Within PBEsol, MoSi2 (C11b), (338)[1-10] symmetric tilt grain boundary (remark: not checked against measurements) is found to have a γ_GB of 2.324 J m-2.
Within PBEsol, a perovskite-type SrTiO3/SrZrO3 superlattice with (111) interfaces (alternating 3 and 1 cation layers, zero stress, space group P-1, pseudocubic axes with a ≤ b ≤ c) (remark: the same calculation in r2SCAN+rVV10 missed its lab check; omits the quantum motion that keeps real SrTiO3 non-polar) is found to have a soft-mode wavenumber along a of 33 cm⁻¹, a soft-mode frequency along the b axis of 33 cm⁻¹, an ω_soft (E ∥ c) of 33 cm⁻¹, an a-axis soft-mode contribution normalized to the a-axis ionic dielectric constant of 0.29, a soft-mode fraction of the ionic dielectric tensor component ε_ion,bb of 0.94 and a Δε_soft/ε_ion along c of 0.69.
Within TASK on r²SCAN+rVV10 geometries, the Ir/o-ZrO2/Ir stack in short circuit ((001)-oriented Pca2_1 film, (111)-oriented metal) (t_FE = 8 cation layers, Ir (fcc) strained to the FE, abrupt interfaces, single domain, P referenced to Fm-3m fluorite) (remark: the same calculation in HSE06 missed its lab check; the electrode is strained by up to 6.2%) is found to have an electron barrier height for polarization directed away from the interface of 3.02 eV, a φ_Bn at the interface where P points from the film into the electrode of 2.72 eV, a hole Schottky barrier height with polarization pointing away from the interface of 2.11 eV and a φ_Bp at the interface where P points from the film into the electrode of 2.41 eV.
Within r²SCAN+rVV10//rev-vdW-DF2, N(CH3)2 adsorbed on Si-terminated C54-TiSi2(111) precovered with 8.8 Si per nm² (1.82 nm² cell) (remark: the same calculation in rev-vdW-DF2 missed its lab check on clean surfaces; the surface itself rearranges; the search may have missed a lower arrangement of the layer) is found to have a formation energy relative to CH4(g), NH3(g) and H2(g) of 1.14 eV.
the reaction CuCl* → Cu* + Cl* on Al-terminated θ-CuAl2(001) precovered with 15.7 Al per nm² (A = 1.46 nm²) was studied in harmonic transition-state theory on r²SCAN+rVV10//rev-vdW-DF2 (remark: the same calculation in rev-vdW-DF2 missed its lab check on clean surfaces' barriers; the surface itself rearranges; an adsorbed state may be short-lived), where its 300 °C reverse rate constant per site at unit coverages, log10(k/s⁻¹) equals 8.0.
The nitrogen vacancy (V_{N}) in sinoite (N2OSi2) (most favourable atomic arrangement for each defect charge) was studied in r²SCAN (remark: the same atoms are lower as another defect; the supercell may bias an open shell's anisotropy; not checked against measurements), where its slope of the defect formation energy versus biaxial strain in the (001) plane (tensile positive) for charge state 0 equals -42 meV/% and its strain coefficient of the formation energy for uniaxial stress along [100], tension positive, charge state q = 0 equals 6 meV/%.
W on Zn's site in ZnTe (F-43m) was studied in r²SCAN+rVV10 (remark: this charge state isn't settled), where its nearest-neighbour W–Te distance, charge state +1 equals 2.66 Å, its tungsten displacement from the lattice site in the +1 charge state equals 0.09 Å, its nearest-neighbour W–Te distance, charge state 0 equals 2.63 Å and its tungsten displacement from the lattice site in the 0 charge state equals 0.03 Å.
copper (110) surface, bare before adsorption, with 2.8 × 10¹⁴ Cl atoms/cm² adsorbed (cell area 0.72 nm²) was studied in r²SCAN+rVV10, where its no. of broken back bonds (whole cell) equals 0.0.
polar orthorhombic (Pca21) Hf0.5Zr0.5O2 with Sc on 12.5% of the cation sites and compensating vacancies on 3.12% of the O sites ((001) film at -2% biaxial strain, one quasi-random Hf14Zr14Sc4O62 cell) was studied in r²SCAN+rVV10 (remark: not checked against measurements; the polar phase is strongly distorted), where its lattice parameter a equals 5.111 Å, its b-axis lattice constant equals 4.943 Å and its cell length c equals 5.143 Å.
Within PBEsol, the band of the symmetric N-H stretch of weakly hydrogen-bonded NH2 bonded to Si (2 modes per cell) at the reacting site after the step Mo(CO)6 → Mo(CO)5* + CO on β-Si3N4(0001) with 6.0 NH2 and 6.0 NH per nm² (1.5 nm² cell) (remark: such values missed their lab check in r2SCAN+rVV10; the product may have lower forms) is found to have an intensity-weighted average harmonic wavenumber of 3392 cm⁻¹.
The etch step (*O)3SiH + HF(g) + HF(g) → (*O)2SiHF + *OH + HF(g) (HF breaking the Si-O back bond, with a second HF as the proton's relay) on α-cristobalite SiO2(101) with 4.9 Si-H per nm² (in-plane cell area of 1.63 nm²) was studied in transition-state theory on HSE06-D3(BJ)//r²SCAN+rVV10 with a CCSD(T) cluster correction (remark: r2SCAN+rVV10 missed its lab check on barriers), where its log10(k/s⁻¹) for barrier crossing from the adsorbed state at 25 °C equals -5.8, its log10(k/s⁻¹) for barrier crossing from the adsorbed state at 250 °C equals 1.4 and its log10(k/s⁻¹) for barrier crossing from the adsorbed state at 600 °C equals 5.1.
Ti(HBr)NBr adsorbed on N/Ti-terminated TiN(100) was studied in r²SCAN+rVV10//rev-vdW-DF2 (remark: the same calculation in rev-vdW-DF2 missed its lab check), where its formation energy relative to Ti(s), HBr(g), NH3(g) and H2(g) equals -2.68 eV.